First-principles data

We ran transition-state theory on ωB97M-V//r²SCAN+rVV10 on the reaction O-H* + MoO2Cl2 → O-MoO2Cl* + HCl at a full inhibitor layer of HCOOH (bound by HCOOH + OH* → CHO2* + H2O; 4.5 per nm²) on a-Al$_{2}$O$_{3}$ with an OH site density of 7.2 sites/nm² (supercell area 1.11 nm², p$_{gas}$ = 10 Pa) (remark: not checked against measurements; an unconfirmed saddle; one patch of a glass that a learned potential made; the slab has a lower form; with estimated vibrations) and found that its Arrhenius activation energy referenced to the adsorbed state at 400 °C is 1.78 eV, its log10 of the forward rate constant from the adsorbed state (s⁻¹) at 400 °C is -0.1, its log10 of the reverse rate constant in s⁻¹ at 400 °C is 10.4 and its log10 of the fraction of impinging molecules that react at 400 °C is -10.0.